According to vdW-DF, WMo7N8 (space group P-6m2) has a density of states within about 0.4 eV of the Fermi level of 0.411 states/eV per atom. According to r2SCAN, Hf2ZrNbO8 (space group Amm2, no. 38) (shear strain of +1.5% between the [001] and [010] directions) (remark: doubtful) has a density of states within about 0.4 eV of the Fermi level of 0.303 states/eV per atom. At the PBE level, SrV2C2 (space group P4mm, no. 99) (ferromagnetic) shows a density of states within about 0.4 eV of the Fermi level of 0.712 states/eV per atom, a spin polarisation near the Fermi level of -1.73 % and a largest spin moment on one atom of 0.190 μB. At the PBEsol level, W2MoS9 (space group P-3m1) shows a density of states within about 0.4 eV of the Fermi level of 0.633 states/eV per atom. At the LDA level, Re2MoO9 (space group Cmmm) (at 9 GPa) (remark: doubtful) shows a density of states within about 0.4 eV of the Fermi level of 0.288 states/eV per atom. At the WC level, GaB5P3As3 (space group P3m1, no. 156) (ε_[0001] = +1%, uniaxial) shows a density of states within about 0.4 eV of the Fermi level of 0.179 states/eV per atom. According to rVV10, GaB5N3P3 (space group Amm2, no. 38) has a density of states within about 0.4 eV of the Fermi level of 0.313 states/eV per atom. At the PBE level, WMoB4 (space group P-3m1, no. 164) ((0001) plane strained biaxially by +2.4%) shows a density of states within about 0.4 eV of the Fermi level of 0.283 states/eV per atom.